DFT results

[r²SCAN] SnSi3C2Ge2 (Pmm2), +0.8% biaxial strain in the (001) plane: density of states within about 0.2 eV of the Fermi energy = 0.252 states/eV per atom, average in-plane normal stress (+ tensile, − compressive) = 0.928 GPa
[PET-OMat-S (machine-learned potential)] Fe2Ge3Si (Fmm2), +3% shear strain between [001] and [010]: total energy per atom referenced to zero strain = 4.025 meV per atom, shearing stress = 3.095 GPa
[GGA-PBE] orthorhombic AsClGaLi (I2₁2₁2₁) (remark: without LO-TO splitting): highest-frequency Γ mode without LO–TO splitting = 315 cm^-1
[GW (G0W0 from PBE)] trigonal AlLaP₂ (P3m1): calculated direct gap Eg,dir = 1.481 eV
[WC] monoclinic ordered PdSi₀.₂₅Ge₀.₇₅ (Pm) (remark: doubtful: it includes the strain energy of another functional's geometry): formation energy = -0.52 eV per atom
[GGA-PBE] LiIn (Fd-3m), on the lattice of LiCd: frequency of the lowest Γ-point optical mode (negative values denote imaginary frequencies) = 139.6 cm^-1
[GGA-PBEsol] orthorhombic BaCsI₃ (Pnma), -0.75% strain applied along the [001] axis: hole conductivity effective mass (directional harmonic mean) = 1.000 m0, total energy per atom referenced to zero strain = 0.067 meV per atom, tension-positive uniaxial stress = -0.043 GPa
[PET-OMAD-S (machine-learned potential)] cubic B₆Sr (Pm3̄m), -0.8% strain applied along the [110] axis: atomic volume = 10.3 Å³ per atom
[LDA] simple cubic Sb: B0 = 66 GPa; vs experimental value: Sb (R-3m): bulk modulus = 38.3 GPa (measurement temperature between 1 and 300 K)
[PET-OMAD-S (machine-learned potential)] orthorhombic ordered Sn₀.₁Si₀.₄Ge₀.₅ (Imm2): B0 = 70 GPa
[rev-vdW-DF2] trigonal ordered Hg₀.₅Zn₀.₅S (P3̄m1) (remark: without LO-TO splitting): highest-frequency Γ mode without LO–TO splitting = 249 cm^-1
[GGA-PBEsol] TaNbO5 (Pm) (remark: doubtful): average electron effective mass = 0.57 m0
[HSE06@PBE] TlSe-type InTe₂Tl, strained +4.5% in shear between [100] and [001]: calculated direct gap Eg,dir = 1.133 eV
[GGA-PBEsol] monoclinic N₆Sc₅Y (C2/m), +2% strain applied along the [100] axis: distance from yttrium to the furthest atom in its first coordination sphere = 2.376 Å, avg. transverse strain εT = -0.383 %
[GGA-PBEsol] trigonal ReRu (P3m1), +3% (0001) biaxial strain, out-of-plane dimension fixed: density of states within about 0.2 eV of the Fermi energy = 0.791 states/eV per atom, total energy per atom referenced to zero strain = 62.34 meV per atom, average in-plane normal stress (+ tensile, − compressive) = 22.29 GPa
[r²SCAN+SOC] NiAs-type CuSn, under uniaxial strain of -4.5% in the [0001] direction, other dimensions fixed (remark: doubtful): total energy per atom referenced to zero strain = 22.29 meV per atom
[PBE+D3(BJ)] monoclinic S₈Sn₃V (P2/m), -1.6% strain applied along the [010] axis: calculated band gap Eg = 0.00 eV
[PET-OMAD-S (machine-learned potential)] tetragonal Al₃AsSb₂ (I4̄m2): G_VRH = 29.95 GPa, Hill-averaged Young's modulus = 75.91 GPa, elastic stiffness c11 = 99.91 GPa, elastic stiffness c12 = 22.75 GPa, elastic stiffness c13 = 40.89 GPa, elastic stiffness c33 = 80.44 GPa
[HSE] trigonal AlAs₃Ga₂ (P3m1), biaxially strained by -2.4% in the (101̄0) plane: calculated band gap Eg = 1.42 eV
[PBE+U] orthorhombic FeGeO₄V (P2₁2₁2₁): largest atomic spin magnetic moment = 3.750 μB
[WC] S₂W, two-dimensional crystal: hole conductivity effective mass (directional harmonic mean) = 0.410 m0
[GGA-PBEsol] orthorhombic ordered GaTe₀.₅S₀.₅ (Fmmm): atomic volume = 23.7 Å³ per atom
[HSEsol] GeS, two-dimensional crystal: electron affinity (EA) = 3.09 eV
[r²SCAN] trigonal HgSeTeZn (P3m1) (remark: doubtful: the gap is so narrow that the bands may be crossed or inverted): calculated band gap Eg = 0.14 eV